Compound & Space group & Method & Magnetization M [μB per atom] \\
\hline
NiFeAs & P4/nmm & r²SCAN & 0.89 \\
InZrSc & P6$_3$/mmc & r²SCAN & 0.00 \\